* ruthenium monoboride (RuB), (10-10)-oriented film, slab thickness of about 12 Å: DFT-r2SCAN density of states within about 0.2 eV of the Fermi level 0.361 states/eV per atom
* NiCo₂W, (100)-oriented film, ~9 Å thick ({110} of the parent tetragonal lattice): GAM density of states within about 0.2 eV of the Fermi level 1.438 states/eV per atom
* Au₅Pd₆Fe (space group Cmmm), (010) face, film 6.0 angstroms in thickness: DFT-PBEsol (remark: doubtful) density of states within about 0.2 eV of the Fermi level 0.692 states/eV per atom
* MoGeSi (space group P4/nmm), (100) face, film 5.1 angstroms in thickness: DFT-PBEsol density of states within about 0.2 eV of the Fermi level 0.751 states/eV per atom
* Ag₈Ni (space group I4/mmm), (110) face, film 6.0 angstroms in thickness: DFT (LDA) density of states within about 0.2 eV of the Fermi level 0.399 states/eV per atom
* VGaO2 (space group R-3m), (11-20) surface, 4.1 Å film: DFT-PBEsol density of states within about 0.2 eV of the Fermi level 0.432 states/eV per atom
* CoSc₅ (space group C2/m): r2SCAN+rVV10 density of states within about 0.2 eV of the Fermi level 1.190 states/eV per atom
* PdFe₃Mn₂ (space group C2/m): DFT-PBEsol (remark: doubtful) density of states within about 0.2 eV of the Fermi level 1.154 states/eV per atom, spin polarisation near the Fermi level 0.33 %, shear modulus (Hill average) 120.8 GPa, Young's modulus (Hill average) 295.3 GPa, largest spin moment on one atom 2.002 μB, Poisson's ratio (Hill average) 0.222
* ZrAg4, (001) film, about 14 Å thick ({110} on the underlying cubic axes): HSE12+SOC density of states within about 0.2 eV of the Fermi level 0.374 states/eV per atom
* Ir₅Mo₄Mg (space group P4/mmm), (110) face, film 7.8 angstroms in thickness: DFT-HSE06 (remark: doubtful) density of states within about 0.2 eV of the Fermi level 0.649 states/eV per atom
* Hf3Se2 (space group I4/mmm), sheet, 3 layers: rVV10 density of states within about 0.2 eV of the Fermi level 0.324 states/eV per atom
* Ru₃Nb (space group P6₃/mmc), (0001) face, film 6.5 angstroms in thickness: DFT-PBEsol density of states within about 0.2 eV of the Fermi level 1.239 states/eV per atom
* ZrWCoSi2 (space group I-4m2), (100) surface, 7.5 Å film: BEEF-vdW density of states within about 0.2 eV of the Fermi level 0.763 states/eV per atom, spin polarisation near the Fermi level -2.04 %, largest spin moment on one atom 0.281 μB
* Ni₄CoFe₅, (110)-oriented film, ~8 Å thick ({310} of the parent tetragonal lattice): DFT-r2SCAN density of states within about 0.2 eV of the Fermi level 0.764 states/eV per atom, spin polarisation near the Fermi level -59.00 %, largest spin moment on one atom 3.251 μB
* Ta2VW3 (space group P4/mmm): mBEEF density of states within about 0.2 eV of the Fermi level 0.762 states/eV per atom
* NiPtCo₃Fe₅ (space group P4mm), (110) face, film 7.7 angstroms in thickness: DFT-PBEsol density of states within about 0.2 eV of the Fermi level 0.868 states/eV per atom, spin polarisation near the Fermi level -52.45 %, largest spin moment on one atom 3.020 μB
* Zn₂Ir₃Y₃Mg (space group Amm2), (010) face, film 18.3 angstroms in thickness: DFT-PBEsol density of states within about 0.2 eV of the Fermi level 0.434 states/eV per atom
* AuAl (space group Pnma), (100) surface, 6.2 Å film: rVV10 density of states within about 0.2 eV of the Fermi level 0.332 states/eV per atom
* Sc4InGaN2 (space group P-6m2), (11-20) surface, 4.8 Å film: DFT-PBEsol density of states within about 0.2 eV of the Fermi level 0.863 states/eV per atom
* Al₄ZnNi (space group I4₁/amd), (110) face, film 4.1 angstroms in thickness: DFT-HSE06 density of states within about 0.2 eV of the Fermi level 0.429 states/eV per atom
* CuAuPtTi (space group I-4m2), (100) face, film 7.8 angstroms in thickness: DFT-HSE06 density of states within about 0.2 eV of the Fermi level 0.520 states/eV per atom
* MgAgSn (space group I4/mmm): N12 (remark: doubtful) density of states within about 0.2 eV of the Fermi level 0.362 states/eV per atom
* Ni3CuAl2 (space group P4/mmm), (110) surface, 6.1 Å film: MS-B86bl density of states within about 0.2 eV of the Fermi level 0.449 states/eV per atom
* Mo₂WNb (space group F-43m), (110) face, film 4.5 angstroms in thickness: r2SCAN+SOC density of states within about 0.2 eV of the Fermi level 0.974 states/eV per atom